Se_N-doped cubic BN (F-43m) at 1.56% N-site occupancy (1.3×10^21 cm^-3), periodic array of neutral dopants, at the undoped r2SCAN lattice, no spin-orbit coupling by r²SCAN (remark: the same calculation in HSE06 missed its lab check) -> height of the Fermi level above the valence band top 5.230 eV, optical effective mass of electrons m*_opt 0.423 m₀, intraband plasma frequency 2.08 eV
nitridated SiO2 on Si0.75Ge0.25(110) strained to Si, Si atom (bonded to 2 Si at 2.34 to 2.38 Å and 1 Ge at 2.40 Å; 0.0 Å from the defect's centre; 0.3 Å into the Si0.75Ge0.25 from the interface) at a Si dangling bond (backed by two Si and one Ge) (charge -1; 0.3 Å into the Si0.75Ge0.25 from the interface) in a stack by HSE06 ΔSCF (remark: atoms' shifts narrowly missed their lab check; one small model of the interface; the frozen core made Si's shifts 12% too large in test molecules) -> Si 2p BE shift vs. the same atom without the defect -1.47 eV
single Mo adatom on the Al(111) surface whose outermost layer is one-quarter Ru by RPBE (remark: not checked against measurements; the adatom is only metastable, as it can enter the surface; a lower route may have been missed; a lower site may have been missed; the adatom is metastable, as it's lower once it enters or rearranges the surface; the adatom is partly embedded, or the surface buckles under it; functionals disagree on its spin; the added element's arrangement is assumed) -> barrier for replacement of a surface-layer atom by the adatom (exchange process) 0.054 eV
NbOI2-type NbOBr2 monolayer, at +2% strain along the metal-oxygen chain axis with the other axis held, relaxed from a polar start by r²SCAN+rVV10 (remark: not checked against measurements) -> 2D stress along the M–O chain direction, tension positive 1.92 N/m, σ_2D along the halogen-bridged axis (tensile > 0) 0.10 N/m
amorphous mixed oxide of indium, gallium and zinc in the atomic proportions 3:2:1, O atom (bonded to 3 In and 1 Ga; 3.88 Å from the defect) at interstitial H (charge +1; as a hydroxyl; nearest metals Zn at 2.3 Å, In at 2.4 Å, In at 2.6 Å, In at 2.7 Å and In at 3.5 Å) by HSE06 on r²SCAN geometries (remark: such values missed their lab check; a learned potential made the glass) -> ¹⁷O QCC (C_Q) 3.47 MHz
amorphous In-Zn oxide (In:Zn = 1:2), Zn atom (bonded to 4 O at 1.93 to 2.00 Å), defect-free, quenched sample 7 by LAK on r²SCAN geometries (remark: such values missed their lab check; a learned potential made the glass) -> ⁶⁷Zn NMR quadrupolar coupling parameter C_Q 24.1 MHz
WO3 (space group P21/c), interstitial Pt by HSE06 (remark: this charge state isn't settled) -> r_min(Pt–O), charge state q = +6 1.95 Å, r_min(Pt–O), charge state q = +5 1.95 Å, r_min(Pt–O), charge state q = +4 1.96 Å, r_min(Pt–O), charge state q = +2 1.97 Å
SiC (space group P6_3mc), S substituting for C at the C core of an intrinsic (vacancy-type) Frank partial, 4H polytype, Burgers vector 1/4[0001], line along ⟨11-20⟩, fault plane (0001), lowest core structure found, one defect per 12.3 Å of line by HSE06 on r²SCAN geometries (remark: the same calculation in r2SCAN missed its lab check in Si) -> dislocation binding energy for a Fermi level 0.74 eV above the valence band maximum, positive if attractive 1.25 eV, dislocation binding energy for a Fermi level 2.27 eV above the valence band maximum, positive if attractive 2.57 eV
the reaction AlH3* + CuI* → AlH3I* + Cu* on Al/Cu-terminated θ-CuAl2(101) by harmonic transition-state theory on rev-vdW-DF2 (remark: this method missed its lab check on barriers; further bonds break past the saddle) -> 200 °C forward rate constant per site at unit coverages, log10(k/s⁻¹) 9.3, 300 °C forward rate constant per site at unit coverages, log10(k/s⁻¹) 9.9, 400 °C forward rate constant per site at unit coverages, log10(k/s⁻¹) 10.2, log10 of the reverse rate constant in s⁻¹ at 300 °C, per site at unit coverages 11.5
(0001) face of beta-Si3N4 carrying 6.0 OH sites and 6.0 NH sites per nm², band of the rock of CH3 bonded to N (mixed with the antisymmetric deformation of CH3 bonded to N; the highest in wavenumber of 3 such; 3 modes per cell) at the reacting site after the step O-H* + Hf(NMe2)4 → O-Hf(NMe2)3* + HNMe2, 1.5 nm² cell by rev-vdW-DF2 (remark: such values missed their lab check in r2SCAN+rVV10; the product may have lower forms) -> intensity-weighted average harmonic wavenumber 1245 cm-1
reaction Rh(CH2CHCH2)* → Rh* + CH2CHCH2* on Al/Rh-terminated RhAl(110) precovered with 3.0 I per nm², 1.01 nm² cell by harmonic transition-state theory on r²SCAN+rVV10//rev-vdW-DF2 (remark: the same calculation in rev-vdW-DF2 missed its lab check on clean surfaces' barriers; DFT didn't follow the whole path) -> log10 of the forward rate constant in s⁻¹ at 200 °C -0.2, log10 of the forward rate constant in s⁻¹ at 300 °C 2.2, log10 of the forward rate constant in s⁻¹ at 400 °C 3.9, log10 of the reverse rate constant in s⁻¹ at 300 °C, per site at unit coverages 4.6
AuAl2 (space group Fm-3m), Zr dopant on an Au site by r²SCAN -> net Bader charge of zirconium 0.43 e, atomic magnetic moment of zirconium 0 μ_B, defect relaxation volume 8.6 Å^3, shortest Zr-Al interatomic distance 2.67 Å
the aqueous cleavage of the Ge-S bond of Ge(OH)3-SGeH3 (a cluster model of sulfur-passivated germanium) by HF, 3 further explicit waters, etchant at 1 mol/L, associative path by r²SCAN-D4/SMD//B3LYP-D4 (remark: this method missed its lab check) -> effective activation Gibbs energy at 25 °C (maximum rise above the lowest preceding minimum, reactants included) 56.0 kJ/mol, log10 of the per-bond transition state theory rate in s⁻¹ at 25 °C in 1 M etchant 3.0
c-Si, substitutional C impurity adjacent to a substitutional S impurity, net spin 1 μB at charge +1 and 0 μB at charge 0 by HSE06 (remark: such values missed their lab check) -> Franck–Condon shift dFC in charge state +1, from the geometry of charge state 0 0.11 eV, HR factor, q = +1, starting at the q = 0 geometry 3.1, effective phonon energy at charge +1, +1/0 configuration coordinate 36 meV, Franck–Condon shift dFC in charge state 0, from the geometry of charge state +1 0.11 eV, HR factor, q = 0, starting at the q = +1 geometry 3.0, effective phonon energy at charge 0, +1/0 configuration coordinate 38 meV
a single Pd adatom at an A step (with a square microfacet) of Ru(0001) by transition-state theory on PBEsol (remark: the same calculation in r2SCAN+rVV10 missed its lab check on barriers; the prefactor is assumed, and may be tenfold off) -> single-path rate of adatom descent at the step via atomic exchange at 25 °C 5.6e-06 s⁻¹, single-path rate of adatom descent at the step via atomic exchange at 100 °C 0.019 s⁻¹, single-path rate of adatom descent at the step via atomic exchange at 250 °C 200 s⁻¹, single-path rate of adatom descent at the step via atomic exchange at 400 °C 34000 s⁻¹
chlorinated rutile TiO2(110), with 2.6 terminal Cl and 2.6 bridging Cl per nm², surface Ti atom (bonded to 5 O, and to F of the adsorbate; 2.2 Å below the adsorbate-free surface's top heavy atom) beside reacted F2 (split into 2 × F (on Ti)), coverage 0.87 per nm² by HSE06 ΔSCF on r²SCAN+rVV10 geometries (remark: its lab check passed, but had no case like this; the substrate's Ti line converged slowly; other products may be lower; less sure, as electrons probably drifted into a level that the hole pulls down; less sure for a transition metal in a compound) -> Ti 2p3/2 binding energy shift relative to the substrate peak 0.43 eV
single Br-for-Ti substitution 4.6 Å deep in the Si/Ti-terminated C54-TiSi2(131) slab, axes a < b < c, Br relaxes off the site by BEEF-vdW on rescaled rev-vdW-DF2 geometries (remark: the same calculation in rev-vdW-DF2 missed its lab check on pure metals; a host atom moved far off its site; metastable, as a structure with a displaced host atom lies lower) -> substitution energy ΔE_sub (Br source: HBr gas minus 0.5 H2, Ti sink: solid Ti) 5.81 eV
one Br atom on free-standing graphene with a divacancy whose 4 rim atoms each carry one H, where it lands by HSE06-D3(BJ) on r²SCAN+rVV10 geometries -> net spin magnetisation 1 μ_B
HF-mediated oxidation of the Si-Si linkage of cluster SiHF2-SiH3 (silicon model) by peracetic acid in H2O, 3 further explicit waters, etchant at 1 mol/L, its parts already together, multistep oxidation by ωB97M-V/C-PCM//B3LYP-D4 (remark: this method missed its lab check) -> effective activation Gibbs energy at 25 °C (maximum rise above the lowest preceding minimum, reactants included) 64.8 kJ/mol, log10(k_Eyring/s⁻¹) per bond at 25 °C with 1 mol/L pre-associated etchant 1.4
Nb (space group Im-3m), Li diffusing interstitially by r²SCAN -> net Bader charge of the Li atom in the transition state 0.76 e, local magnetic moment on Li in the transition state 0 μ_B, saddle-point relaxation volume 15.1 Å^3, shortest Li-Nb interatomic distance at the saddle point 2.19 Å
trimethylsilylated α-cristobalite SiO2(101) (2.4 OSiMe3/nm², 2.4 OH/nm²), In atom (bonded to 3 Cl, and to O of the surface) of intact adsorbed InCl3, coverage 0.61 per nm² by r²SCAN ΔSCF on r²SCAN+rVV10 geometries (remark: its lab check passed, but had no case like this; one of several forms of this termination; its calibration, in a metal, may not carry over) -> binding energy Eb of the indium 3d5/2 level with respect to the vacuum level of the surface without adsorbates (calibrated to one measured line) 451.10 eV
reaction MoH2Cp2* → MoHCp2* + H* on Mo(321) precovered with 1.8 (Cp) per nm², 1.67 nm² cell by RPBE//rev-vdW-DF2 (remark: an adsorbate's ring lies on the surface, and has nearly left its metal; an adsorbed state may be short-lived; it may split as it lands) -> intrinsic activation energy of the surface step, from the adsorbed reactant 0.02 eV
single In-for-Ti substitution 3.1 Å under the mixed Si–Ti termination of TiSi(210), axes b < c < a by BEEF-vdW on rescaled rev-vdW-DF2 geometries (remark: the same calculation in rev-vdW-DF2 missed its lab check on pure metals) -> ΔE for host + InH3(g) → host with In in place of one Ti + 3/2 H2(g) + Ti(s) 1.69 eV, energy of the impurity at this site relative to the same kind of site 5.1 Å deep (negative means more stable here) -0.45 eV
aqueous [RhCl3(H2O)3] complex, octahedral, singlet by ωB97M-V/SMD//B3LYP-D4 with no outer waters -> ε_HOMO -9.672 eV, LUMO energy (may be a diffuse state) -0.545 eV, continuum solvation energy -126.8 kJ/mol, dipole magnitude 6.23 D
amorphous indium zinc oxide with an atomic In:Zn ratio of 1:3, In atom (bonded to 6 O; 3.78 Å from the defect) at an O vacancy (charge +2; the missing O was bonded to 1 In and 3 Zn; nearest metals Zn at 2.2 Å, Zn at 2.4 Å, Zn at 2.4 Å, In at 2.6 Å and Zn at 3.1 Å) by LAK on r²SCAN geometries (remark: such values missed their lab check, which had only other elements; a learned potential made the glass) -> ¹¹⁵In quadrupolar coupling constant C_Q 205 MHz
As-substituted 2H-MoTe2 (P63/mmc, 1% of Te replaced, N_As = 2.6×10²⁰ cm⁻³), bulk layered crystal, periodic array of neutral dopants, at the undoped r2SCAN+rVV10 lattice, no spin-orbit coupling by LAK on r²SCAN+rVV10 geometries (remark: not checked against measurements) -> As contribution to the conduction band minimum 0.1 %, energy of the minority-spin conduction band edge relative to the majority-spin edge 0.007 eV
SiH3N(CH3)2* → N(CH3)2* + SiH3* on Cl-precovered (6.9 nm⁻²) Ni/Si-terminated NiSi(111), 1.16 nm² cell by RPBE//rev-vdW-DF2 (remark: the layer rearranges into a higher form than its reference, and a lower one may exist; only an estimate, as no saddle converged) -> Ea,app (from the gas-phase reactant) 2.46 eV
adsorbate-free cubic-phase TaN(100) with structural distortion, surface Ta atom (bonded to 5 N, and to N of the adsorbate; 0.5 Å below the adsorbate-free surface's top heavy atom; one of 3 alike) beside intact adsorbed ZrCp(NMe2)3, coverage 0.65 per nm² by RPBE ΔSCF on r²SCAN+rVV10 geometries (remark: its lab check passed, but had no case like this; the thin slab distorts; the surface is metastable, as it has a lower form; the slab is probably too thin, so it may be 0.4 eV off; its calibration, in a metal, may not carry over) -> binding energy of the Ta 4f7/2 photoemission line (zero at the Fermi level, calibrated using one measured line) 23.79 eV
monoclinic ZrO2 (space group P21/c), Sc on Zr's site next to a vacancy of O, charge +2, spin 1/2, on the O site with 3 Zr at a mean 2.09 Å, about C1 symmetry, nucleus: Sc with 6 O at 2.04 to 2.17 Å, part of the defect, 2.17 Å from the atom with the most spin by r²SCAN on HSE06 geometries (remark: transition-metal guests' couplings missed their lab check) -> scandium-45 isotropic hyperfine constant -14.9 MHz, ⁴⁵Sc dipolar hyperfine coupling constant T (A∥ = a_iso + 2T) 1.48 MHz
V_O + H near the interface of a-HfO2 on a-SiO2, 2.7 Å into the amorphous HfO2 from interface 1 by HSE06 (remark: one site in one model; the passivant doesn't stay bonded at the defect; this method missed its lab check) -> isotropic 177Hf hyperfine parameter at the most spin-polarized atom in charge state +2 160.9 MHz
gaseous GeFBr, name: bromofluorogermylene by G0W0@ωB97X-D3(BJ)//ωB97X-D3(BJ) (remark: not checked against measurements) -> ionization energy of occupied level 7, counted from the highest, degenerate levels grouped 24.2 eV, ionization energy of occupied level 8, counted from the highest, degenerate levels grouped 36.0 eV
WF6 at the mono-H-terminated Ge(110) surface, one H per topmost Ge, coverage 0.74 per nm², intact by r²SCAN+rVV10 (remark: not checked against measurements; the gap nearly closes, so it's sensitive to the cell and method) -> adsorption energy E_ads (negative = exothermic) -0.25 eV